## Zn<sub>3</sub>BeSe<sub>4</sub> in I-42m
HSE06+D3 results
net magnetic moment: 0.00 μB per atom

## KBiTe2 in R-3m
r2SCAN results
net magnetic moment: 0.00 μB per atom

## Sr<sub>2</sub>La<sub>2</sub>O<sub>5</sub> in Cmce
PBEsol results
net magnetic moment: 0.00 μB per atom

## NaIrB in Fmmm
r2SCAN results
net magnetic moment: 0.00 μB per atom

## Pb3SnO8 in P3221
r2SCAN results
net magnetic moment: 0.00 μB per atom

## NaAc3Pt8 in R3m
r2SCAN results
net magnetic moment: 0.00 μB per atom

## Cd<sub>15</sub>ReO<sub>8</sub>Te<sub>8</sub> in C2
r²SCANh results
net magnetic moment: 0.06 μB per atom

## Zn8Ge4Si4BiP15 in P1
r²SCANh results
net magnetic moment: 0.00 μB per atom